r2SCAN predicts that Cu2Ge2AsP3 (C2) (at 600 K) has a frequency at which the normalised accumulated lattice thermal conductivity for 100 nm crystallites reaches 50% of 62 cm-1 and a frequency at which the normalised accumulated lattice thermal conductivity for 100 nm crystallites reaches 90% of 134 cm-1.

r2SCAN predicts that Zr3Sr2O8 (C2/m, #12) has a frequency of the highest polar LO mode of 669 cm-1.

r2SCAN gives tetragonal perovskite SnTiO3 a mean phonon frequency ⟨ω⟩ for Ti atoms of 331 cm-1, a mean phonon frequency ⟨ω⟩ for Sn atoms of 104 cm-1 and a mean phonon frequency ⟨ω⟩ for O atoms of 382 cm-1.

r2SCAN predicts that TaTi3N4 (Pm-3m, #221) has a Raman efficiency (strongest line) of 0 ×10⁻⁹ per cm per sr and a combined scattering efficiency of all Raman-active modes of 0 ×10⁻⁹ per cm per sr.